| crystal | space group | case | functional | remark | result |
|---|---|---|---|---|---|
| AuC₂N₃ | Cmcm | +2.4% equibiaxial strain in (001), other strain components zero | rev-vdW-DF2 | - | calculated E_gap 2.6 eV |
| CuO (cupric oxide) | P4₂/mmc | - | LDA+U | - | lowest Γ-point phonon frequency excluding acoustic modes (imaginary reported as negative) 169.4 1/cm |
| RuNiCu | I4mm | - | SevenNet-0 (machine-learned potential) | - | lowest Γ-point phonon frequency excluding acoustic modes (imaginary reported as negative) 118.4 1/cm |
| KNaAl₂Si₂ | P4mm | - | r2SCAN+rVV10 | doubtful: it includes the strain energy of another functional's geometry | ΔH_f -0.1 eV atom⁻¹ |